First-principles data

Y3Al in Pm-3m by HSE12s -> density of states within about 0.2 eV of the Fermi energy 0.988 states/eV per atom, mean magnitude of the group velocity on the Fermi surface 3.936 10⁵ m/s
MgRhPdZn in F-43m by LDA -> density of states within about 0.2 eV of the Fermi energy 0.293 states/eV per atom, mean magnitude of the group velocity on the Fermi surface 6.818 10⁵ m/s, Hill shear modulus 73.40 GPa, E_VRH 191.8 GPa, single-crystal elastic constant C11 230.5 GPa, single-crystal elastic constant C12 132.8 GPa
CdLaCuGa2 in I-4m2 by PBEsol -> density of states within about 0.2 eV of the Fermi energy 0.394 states/eV per atom, Hill shear modulus 44.02 GPa, E_VRH 112.4 GPa, single-crystal elastic constant C11 140.2 GPa, single-crystal elastic constant C12 44.28 GPa, single-crystal elastic constant C13 65.03 GPa
MgMoRuIr in F-43m, cell parameters taken from MgTaRuIr by LDA -> density of states within about 0.2 eV of the Fermi energy 1.268 states/eV per atom, mean magnitude of the group velocity on the Fermi surface 2.080 10⁵ m/s, maximum atom-resolved spin moment 0.000 μB
Bi2Sc2AlN5 in R3m by PBEsol -> density of states within about 0.2 eV of the Fermi energy 0.154 states/eV per atom
RhSn2 in Fm-3m, +1% biaxial strain in the (001) plane by rev-vdW-DF2 -> density of states within about 0.2 eV of the Fermi energy 0.447 states/eV per atom, mean magnitude of the group velocity on the Fermi surface 7.471 10⁵ m/s, E(ε) − E(0) 2.000 meV atom⁻¹, mean in-plane stress σ_∥ (positive = tensile) 1.361 GPa
TiNbVW in F-43m, at 3 GPa by r²SCAN+D3(BJ) -> density of states within about 0.2 eV of the Fermi energy 1.550 states/eV per atom, mean magnitude of the group velocity on the Fermi surface 4.003 10⁵ m/s
Pd4Zn2AgSn in P4/mmm by r2SCAN -> density of states within about 0.2 eV of the Fermi energy 0.389 states/eV per atom
GaAl2As3 in Immm by r2SCAN -> density of states within about 0.2 eV of the Fermi energy 0.446 states/eV per atom, Hill shear modulus 31.92 GPa, E_VRH 85.26 GPa, ν_H 0.336, polycrystalline longitudinal sound velocity 4.976 km s⁻¹, polycrystalline shear wave velocity 2.476 km s⁻¹
Ti3InN in Cmmm by AM05 -> density of states within about 0.2 eV of the Fermi energy 0.720 states/eV per atom
Co2Sn2Ge in P-3m1 by TPSS -> density of states within about 0.2 eV of the Fermi energy 0.588 states/eV per atom
Mo2Sn3Pb in Fmm2 by PBEsol -> density of states within about 0.2 eV of the Fermi energy 0.514 states/eV per atom
AgF in P63/mmc by TPSS -> density of states within about 0.2 eV of the Fermi energy 0.359 states/eV per atom, mean magnitude of the group velocity on the Fermi surface 1.179 10⁵ m/s
BaPd2Sn2 in C2/m, +2.4% uniaxial strain along [100], other dimensions held by optB88-vdW -> density of states within about 0.2 eV of the Fermi energy 0.542 states/eV per atom
CuZnBi in Cmcm by optPBE-vdW -> density of states within about 0.2 eV of the Fermi energy 0.302 states/eV per atom
BeAg2SnSe4 in I-42m by PBEsol -> density of states within about 0.2 eV of the Fermi energy 0.097 states/eV per atom, Hill shear modulus 18.27 GPa, E_VRH 49.70 GPa, single-crystal elastic constant C11 69.55 GPa, single-crystal elastic constant C12 51.33 GPa, single-crystal elastic constant C13 52.16 GPa
BaAgSn in P63/mmc by optB86b-vdW -> density of states within about 0.2 eV of the Fermi energy 1.199 states/eV per atom
LaYGa2 in P4/mmm by r2SCAN -> density of states within about 0.2 eV of the Fermi energy 0.490 states/eV per atom, mean magnitude of the group velocity on the Fermi surface 4.634 10⁵ m/s, intraband plasma frequency ω_p (isotropic average) 3.864 eV, Drude plasma frequency for light polarized in the basal plane 4.221 eV, Drude ħω_p (c-axis component) 3.028 eV, ⟨ρλ⟩ (orientational average) 19.89 10⁻¹⁶ Ω m²
AuZn2Al6 in P-62m by r2SCAN -> density of states within about 0.2 eV of the Fermi energy 0.248 states/eV per atom
CoN in F-43m, at 3 GPa by AM05 -> density of states within about 0.2 eV of the Fermi energy 0.695 states/eV per atom, mean magnitude of the group velocity on the Fermi surface 5.126 10⁵ m/s
BaAuZnGe2 in I4mm by WC -> density of states within about 0.2 eV of the Fermi energy 0.340 states/eV per atom
TaRh2 in Cmcm by AM05 -> density of states within about 0.2 eV of the Fermi energy 0.665 states/eV per atom
Hf2TaNbC4 in P2/m by r²SCAN+SOC -> density of states within about 0.2 eV of the Fermi energy 0.290 states/eV per atom
Zr2CoIr3In2 in C222, under biaxial strain of +3% in the (010) plane, other dimensions fixed by mBEEF -> density of states within about 0.2 eV of the Fermi energy 0.345 states/eV per atom